| Formula | Symmetry | Functional | Result |
|---|---|---|---|
| AcHg2NaF8 | No. 10 | r2SCAN | me* (DOS) 0.55 m₀; Nc at 300 K 1e+19 cm^-3; energy of the next conduction band above the lowest one 1.63 eV; mh* 12 m₀; mh* (DOS) 13 m₀; effective DOS Nv (T = 300 K) 1.1e+21 cm^-3 |
| Ca2AsBr | No. 15 | r2SCAN+rVV10 | me* (DOS) 1.0 m₀; Nc at 300 K 2.6e+19 cm^-3; energy of the next conduction band above the lowest one 0.00 eV; mh* 0.90 m₀; mh* (DOS) 0.98 m₀; effective DOS Nv (T = 300 K) 2.4e+19 cm^-3 |
| IrRb2Cl4F2 | No. 12 | r2SCAN+rVV10 | me* (DOS) 4.6 m₀; Nc at 300 K 2.5e+20 cm^-3; spacing of the two lowest conduction bands in the spin channel of the CBM 1.97 eV; energy offset to the CBM of the other spin channel 1.78 eV; mh* 5.7 m₀; mh* (DOS) 3.2 m₀ |
| Ag2OF2 | No. 12 | r2SCAN | me* (DOS) 2.3 m₀; Nc at 300 K 8.9e+19 cm^-3; spacing of the two lowest conduction bands in the spin channel of the CBM 0.26 eV; mh* 1.5 m₀; mh* (DOS) 5.7 m₀; effective DOS Nv (T = 300 K) 3.4e+20 cm^-3 |
| PuRbP2S7 | No. 14 | r2SCAN | me* (DOS) 12 m₀; Nc at 300 K 1.1e+21 cm^-3; spacing of the two lowest conduction bands in the spin channel of the CBM 0.00 eV; energy offset to the CBM of the other spin channel 1.10 eV; mh* (DOS) 10 m₀; effective DOS Nv (T = 300 K) 7.9e+20 cm^-3 |
| HgAg2Tl2F6 | No. 12 | r2SCAN | me* (DOS) 1.0 m₀; Nc at 300 K 2.6e+19 cm^-3; energy of the next conduction band above the lowest one 1.14 eV; mh* 2.0 m₀; mh* (DOS) 4.8 m₀; effective DOS Nv (T = 300 K) 2.6e+20 cm^-3 |
| La2Cu2O5 | P-1 | r2SCAN | me* (DOS) 8.3 m₀; Nc at 300 K 6e+20 cm^-3; spacing of the two lowest conduction bands in the spin channel of the CBM 0.00 eV; mh* 3.8 m₀; mh* (DOS) 5.2 m₀; effective DOS Nv (T = 300 K) 3e+20 cm^-3 |
| Ba3WO6 | C2/m | r2SCAN | me* (DOS) 0.87 m₀; Nc at 300 K 2e+19 cm^-3; energy of the next conduction band above the lowest one 0.84 eV; mh* 2.0 m₀; mh* (DOS) 2.0 m₀; effective DOS Nv (T = 300 K) 7.2e+19 cm^-3 |
| Rb2Ag(BF4)F2 | P1 | r2SCAN | me* (DOS) 0.75 m₀; Nc at 300 K 1.6e+19 cm^-3; energy of the next conduction band above the lowest one 3.58 eV; mh* 17 m₀; mh* (DOS) 20 m₀; effective DOS Nv (T = 300 K) 2.3e+21 cm^-3 |
| Ca8SrAs6 | No. 148 | r2SCAN+rVV10 | me* (DOS) 1.9 m₀; Nc at 300 K 6.8e+19 cm^-3; energy of the next conduction band above the lowest one 0.03 eV; mh* 0.69 m₀; mh* (DOS) 1.1 m₀; effective DOS Nv (T = 300 K) 3.1e+19 cm^-3 |
| AsF3 | No. 33 | r2SCAN+rVV10 | me* (DOS) 3.2 m₀; Nc at 300 K 1.4e+20 cm^-3; energy of the next conduction band above the lowest one 0.00 eV; mh* 2.0 m₀; mh* (DOS) 2.0 m₀; effective DOS Nv (T = 300 K) 7.3e+19 cm^-3 |
| U2SrS6 | No. 162 | r2SCAN+rVV10 | me* (DOS) 19 m₀; Nc at 300 K 2e+21 cm^-3; spacing of the two lowest conduction bands in the spin channel of the CBM 0.00 eV; mh* (DOS) 29 m₀; effective DOS Nv (T = 300 K) 4e+21 cm^-3; energy offset ΔE to the next same-spin valence band 0.00 eV |